Calculated properties

r²SCAN run on AgCu₂Mg₃Y₃ (space group P6̄2m, no. 189) finished: Vzz at the Y nucleus = 2.37 ×10²¹ V/m², yttrium electric field gradient (EFG) asymmetry parameter = 0.42, Vzz at the Mg nucleus = -0.18 ×10²¹ V/m², magnesium electric field gradient (EFG) asymmetry parameter = 0.44, unsigned quadrupole coupling constant (QCC) of Mg = 0.884 MHz, highest NQR transition frequency for Mg = 0.256 MHz